Simulation summary

Compound	Space group	Functional	Mean distance from Cd to its 12 nearest neighbours [Å]	Mean distance from Zn to its 12 nearest neighbours [Å]
Mg3ZnCd2Cl6	C2/m	HSE	4.038	4.038